## Ag₃ScAs₂O₈ (C2/m)
r2SCAN meta-GGA results
m_e*: 0.38 m_e

## Al₂PAs (R3̄m)
DFT (PBEsol) results
m_e*: 0.18 m_e

## SnSi₃S₈ (P4̄)
DFT (PBEsol) results
m_e*: 0.66 m_e

## Zn₄MgO₅ (R3m)
DFT (PBEsol) results
m_e*: 0.17 m_e

## MgHgZnS3 (Pmm2)
r2SCAN meta-GGA results
m_e*: 0.20 m_e

## GaInAu₂Te₄ (I4̄2m)
HISS results
remark: doubtful: the gap is so narrow that the bands may be inverted
m_e*: 0.03 m_e

## GaCdAsSe (R3m)
r2SCAN meta-GGA results
m_e*: 0.05 m_e

## MoWOF8 (Cm)
vdW-DF-C09 results
remark: doubtful: the gap is so narrow that the bands may be inverted
m_e*: 3.25 m_e

## Tl2CaGeS4 (I-42m)
r2SCAN meta-GGA results
m_e*: 0.53 m_e

## Al₂Ga₂InAs₅ (Imm2)
MGGAC results
remark: doubtful
m_e*: 0.27 m_e

## Hf2SnS6 (C2/m)
HSE06+D3(BJ) results
m_e*: 0.54 m_e

## TiSn2S3Se3 (P3m1)
SCAN results
m_e*: 0.88 m_e

## Zn₃Be₃Se₅Te (P3m1)
r2SCAN+rVV10 results
m_e*: 0.19 m_e

## LuHAt₂ (P6₃/mmc)
TASK results
m_e*: 0.62 m_e

## KCs₃H₄O₄ (P1)
r2SCAN meta-GGA results
m_e*: 0.40 m_e

## Cu₃GaSc₂O₆ (C2/m)
vdW-DF-C09 results
m_e*: 0.66 m_e

## SrMgO2 (P4/nmm)
DFT-LDA results
m_e*: 0.53 m_e

## CaBa₂Na₃P₂As (Amm2)
MGGAC results
m_e*: 0.48 m_e

## BiSbV₂O₈ (P2)
PBEsol+U results
m_e*: 1.30 m_e

## Sn₄AsI₂Br₃ (C2/m)
mBEEF results
m_e*: 0.19 m_e

## Zn₃AsBrCl₂ (Pm)
r2SCAN meta-GGA results
m_e*: 0.25 m_e

## Ca₂AsP₇ (P1)
DFT (PBEsol) results
remark: doubtful: the gap is so narrow that the bands may be inverted
m_e*: 0.66 m_e

## Li₂KSbSe₃S (Cm)
r2SCAN meta-GGA results
m_e*: 0.60 m_e

## AgAcOSe (P4/nmm)
DFT-LDA results
m_e*: 0.17 m_e